First-principles data

At the DFT-r2SCAN level, hexagonal CuPdBa2P2 (P-6m2) shows an avg. Bader vol. (Ba) of 26.0 Å3, an avg. Bader vol. (Pd) of 22.4 Å3, an avg. Bader vol. (Cu) of 17.5 Å3 and an avg. Bader vol. (P) of 25.8 Å3.

According to r²SCAN shifted to the HSE06 gap, tetragonal HgRbClF2 (P4/mmm) has a RI (long-wavelength limit) of 1.74, an electronic dielectric constant of 3.03, a refractive index at 589 nm of 1.79, a double refraction at long wavelengths of 0.150, a Δn at 589 nm of 0.173 and a direct optical absorption onset E_onset at 1 μm⁻¹ of 3.81 eV.

At the DFT-r2SCAN level, LaTiIr (P4/nmm) shows a dNN(Ti–Ir) of 2.57 Å and a dNN(La–Ir) of 2.96 Å.

At the r²SCAN+rVV10 level, (H3O)In(HPO3)2 (P63mc) shows an electron effective mass for density of states calculations of 0.70 m_e, a NC (300 K) of 1.5e+19 cm^-3, an energy separation to the next conduction band of 0.07 eV, a mh* of 2.8 m_e, a density-of-states mass md* for holes of 4.9 m_e and an effective DOS Nv (T = 300 K) of 2.7e+20 cm^-3.

According to DFT-r2SCAN, tetragonal Zn2LaGe (P4/mmm) has an orbital-resolved DOS at EF for La 5d (eV⁻¹ per La atom) of 0.64, an orbital-resolved DOS at EF for La 4f (eV⁻¹ per La atom) of 0.096, an orbital-resolved DOS at EF for Zn 3d (eV⁻¹ per Zn atom) of 0.006, an orbital-resolved DOS at EF for Ge 4s (eV⁻¹ per Ge atom) of 0.021 and an orbital-resolved DOS at EF for Ge 4p (eV⁻¹ per Ge atom) of 0.31.

According to DFT-r2SCAN, tetragonal Zr6HfMg (P4/mmm) has an unscreened Drude plasma energy of 3.34 eV, a minimum principal-axis bare plasma energy ħω_p,min of 2.72 eV, an energy of the lowest plasmon mode of 7.74 eV, a −ε1/ε2 at 633 nm of 0.39, a solar absorptance of an opaque sample of 36 % and a visible light transmittance of a 10 nm film of 23 %.

According to DFT-r2SCAN, tetragonal Rh4Cr3Si (I4/mmm) has an avg. Bader vol. (Cr) of 10.2 Å3, an avg. Bader vol. (Rh) of 16.4 Å3 and an avg. Bader vol. (Si) of 10.9 Å3.

At the DFT-r2SCAN level, orthorhombic HfYGe4 (Amm2) shows an unscreened Drude plasma energy of 4.12 eV, a minimum principal-axis bare plasma energy ħω_p,min of 2.29 eV, an energy of the lowest plasmon mode of 16.84 eV, a −ε1/ε2 at 633 nm of 0.03, a solar absorptance of an opaque sample of 42 % and a visible light transmittance of a 10 nm film of 24 %.